Computed values

According to r²SCAN, harmonic, orthorhombic LaTe₃Y (Cmcm) has a highest frequency in the r²SCAN phonon dispersion of 202 cm^-1, a lowest wavenumber of the cell-doubling phonons calculated with r2SCAN (negative if imaginary) of 15 cm^-1, an upper bound over lower bound of the lowest forbidden phonon frequency range (DFT-r2SCAN, 1 if there is none) of 1 and a r2SCAN harmonic volumetric specific heat at 298 K of 1.183 MJ/(m³·K).

According to DFT-HSE06, monoclinic InSb₂Se₃ (C2/m) has a net magnetic moment μ of 0.00 μB per atom.

At the DFT-HSE06 level, monoclinic Ba₅O₆Sr (C2/m) shows a volume per atom of 20.5 Å^3/atom.

At the r²SCAN+U level, monoclinic Li₄Nb₂Ni₃O₁₆Ti₃ (Cm) shows a crystallographic density D_x of 4.49 g/cc and an E_compound − E_competing phases of 19 meV/atom.

According to r²SCAN+rVV10, Sr14Nb6O29 (P1) has a K_0 of 106 GPa.

According to DFT-r2SCAN, orthorhombic Hf₂SbZr (Cmcm) has a crystallographic density D_x of 10.50 g/cc, an E_compound − E_competing phases of 8 meV/atom, an atomisation energy per atom of 5.73 eV/atom and a total density of states (TDOS) at E_F of 0.78 per eV per atom.

At the r²SCANh level, monoclinic ordered CuAlSe₀.₅S₁.₅ (C2) shows a volume per atom of 19.1 Å^3/atom.

At the r²SCAN+U level, monoclinic Bi₂MgMnO₆ (P2₁/c) shows a highest magnetic moment on any atom of 2.60 Bohr magnetons, a μ_0M_s of 0.00 T and an energy change from FM to the most stable non-FM ordering of -4 meV per magnetic atom.

At the rev-vdW-DF2 level, La5S4Br (R-3m) shows a net magnetic moment μ of 0.00 μB per atom.

According to DFT-r2SCAN, orthorhombic AsSc₃Se₂ (Immm) has an intrinsic (phonon-limited) resistivity along the easy transport direction at room temperature of 21.17 μΩ cm.

At the DFT-r2SCAN level, monoclinic ordered CuAlTe₀.₅Se₁.₅ (C2) shows a largest principal value of the r2SCAN BTE lattice thermal conductivity tensor at room temperature of 6.11 W m⁻¹ K⁻¹.

According to DFT-r2SCAN, cubic Ca₆GeO₈ (Fm3̄m) has an E_form of -2.95 eV/atom.

According to DFT-r2SCAN, CuHg2GaS4 (I-42m) (temperature: 300) has a largest principal value of the r2SCAN BTE lattice thermal conductivity tensor at room temperature of 1.31 W m⁻¹ K⁻¹, an isotope-pure κ_ph at room temperature, averaged over directions (BTE, r2SCAN) of 1.10 W m⁻¹ K⁻¹, a four-phonon scattering fraction for heat-carrying modes at room temperature from the Boltzmann transport equation with r2SCAN of 37.5 %, a mean free path above which phonons carry half of the heat at room temperature (Boltzmann transport, r²SCAN) of 5.9 nm, a lattice contribution to the thermal conductivity along a at room temperature (Boltzmann transport, r2SCAN functional) of 1.31 W m⁻¹ K⁻¹ and a lattice contribution to the thermal conductivity along b at room temperature (Boltzmann transport, r2SCAN meta-GGA) of 1.31 W m⁻¹ K⁻¹.

At the DFT-r2SCAN level, trigonal Co₃Ga₂Ti (P3̄m1) shows a chroma C* of 1, a CIE L* of 75.5, a colour coordinate a* of 0.00, a color coordinate b* of -1, a minimum plasma frequency over polarization directions of 1.39 eV and a ratio of the second-largest to the largest principal plasma energy of 0.82.

At the r²SCAN+rVV10 level, monoclinic AgCuSe₂ (C2/m) shows a K_0 of 48 GPa.

According to r²SCAN, from the elastic constants, rhombohedral Al₃O₇P (R3m) has a v_L (polycrystal) of 9.73 km s⁻¹, a S-wave velocity V_S of the polycrystalline aggregate of 5.36 km s⁻¹ and an elastic Debye temperature of 821 K.

According to DFT-r2SCAN, orthorhombic AlMgSr (Imma) has a ρ(300 K) for 8 nm × 8 nm wire (r2SCAN, SOC-corrected where applicable) of 29.0 μΩ cm, a τ_Drude (300 K, r2SCAN, SOC-corrected where applicable) of 9.3 fs, a phonon-limited resistivity at 77 K from the Ziman formula (r2SCAN, including any spin-orbit correction) of 3.76 μΩ cm, a r²SCAN intraband plasma frequency with spin-orbit coupling correction, if any of 4.70 eV, a r2SCAN phonon-limited temperature coefficient of resistivity α at room temperature with any correction for spin-orbit coupling of 0.361 % per K and a r2SCAN electrical resistivity anisotropy ratio (max/min, including any SOC correction) of 1.53.

At the Meep, on r²SCAN level, tetragonal DyHg₆ (P4/mmm) shows a wire-grid extinction ratio (ER) at λ = 193 nm of 3.0 dB and a wire-grid polarizer transmittance at 193 nm of 17 %.

At the DFT-r2SCAN level, orthorhombic Pd₂Sc₅ (Cccm) shows a ρ(300 K) for 8 nm × 8 nm wire (r2SCAN, SOC-corrected where applicable) of 102.3 μΩ cm, an electron momentum relaxation time at room temperature (Drude model) of 9.5 fs, a phonon-limited resistivity at 77 K from the Ziman formula (r2SCAN, including any spin-orbit correction) of 17.30 μΩ cm, an intraband plasma energy at the r2SCAN level of 2.28 eV, a r2SCAN phonon-limited temperature coefficient of resistivity α at room temperature with any correction for spin-orbit coupling of 0.356 % per K and a r2SCAN electrical resistivity anisotropy ratio (max/min, including any SOC correction) of 1.68.

At the DFT-r2SCAN level, orthorhombic Cu₅Ga₃Sc₂ (Cmc2₁) shows a net magnetic moment μ of 0.00 μB per atom.

At the r²SCAN+rVV10 level, InSiS (R-3m) shows a K_0 of 41 GPa.

According to DFT-r2SCAN, tetragonal BiMgZr (P4/nmm) has a K_0 of 67 GPa.

At the r²SCAN, intrinsic part, bands filled at 300 K level, orthorhombic C₃Hf₄O (Cmmm) shows an unconventional spin Hall conductivity (r²SCAN, spin polarisation along the spin flow) of 127 ħ/e S/cm and an intrinsic spin Hall conductivity calculated with r²SCAN of -152 ħ/e S/cm.

At the DFT-r2SCAN level, rhombohedral Ag₂Sr₃ (R3̄) shows a crystallographic density D_x of 4.44 g/cc, an E_compound − E_competing phases of -3 meV/atom, an atomisation energy per atom of 2.46 eV/atom and a total density of states (TDOS) at E_F of 0.65 per eV per atom.